Q: What does TASK on r2SCAN+rVV10 geometries give for a shorted capacitor of wurtzite Al0.67Sc0.33N (0001) on Mo(110) and under Al(111) (8 cation planes thick, ordered alloy with zigzag chains of the rarer cation, bcc Mo and fcc Al strained to fit the film, abrupt single-domain model, polarized toward the top interface) (remark: the same calculation in HSE06 missed its lab check)?
A: The Schottky barrier for electrons ΦBn (P away from the contact) is 1.35 eV, the Φn (P pointing toward the interface) is 1.49 eV, the hole barrier height for polarization directed away from the interface is 2.59 eV and the hole injection barrier at the electrode to which the polarization points is 2.45 eV.

Q: What does PBEsol on r2SCAN+rVV10 geometries give for a polar o-phase (Pca21) Hf0.5Zr0.5O2 (111) layer between two grounded Rh (111) contacts (6 cation planes thick, ordered alloy, fcc Rh strained to fit the film, abrupt single-domain model, polarization counted from cubic fluorite, with 1/2 F added for each outermost cation at its top interface, polarized away from the top interface) (remark: the same calculation in HSE06 missed its lab check)?
A: The Schottky barrier for electrons ΦBn (P away from the contact) is 1.84 eV, the Φn (P pointing toward the interface) is 1.92 eV, the hole barrier height for polarization directed away from the interface is 2.21 eV and the hole injection barrier at the electrode to which the polarization points is 2.13 eV.